trigonal HfSSe (P3m1) was studied in r2SCAN+rVV10 and r2SCAN, where its elastic constant (C11) equals 139 GPa, its elastic constant (C12) equals 27.0 GPa, its elastic constant (C13) equals 8.5 GPa, its elastic constant (C33) equals 36.4 GPa, its elastic constant (C44) equals 10.4 GPa and its elastic constant (C14) equals -3.1 GPa.
cubic InRh5S8 (F-43m) was studied in PBEsol+U, where its elastic constant (C11) equals 139 GPa, its elastic constant (C12) equals 99.2 GPa and its elastic constant (C44) equals 39.1 GPa.
Within r2SCAN meta-GGA, monoclinic Ca2O9Rb2Si3 (Pc) is found to have an elastic constant (C44) of 32.9 GPa, an elastic constant (C55) of 29.9 GPa, an elastic constant (C66) of 29.3 GPa, an elastic constant (C15) of 0.4 GPa, an elastic constant (C25) of -8.1 GPa and an elastic constant (C35) of -5.9 GPa.
CaLaMgNbO6 (Cm) was studied in r2SCAN meta-GGA, where its elastic constant (C11) equals 254 GPa, its elastic constant (C12) equals 85.3 GPa, its elastic constant (C13) equals 105 GPa, its elastic constant (C22) equals 268 GPa, its elastic constant (C23) equals 91.9 GPa and its elastic constant (C33) equals 290 GPa.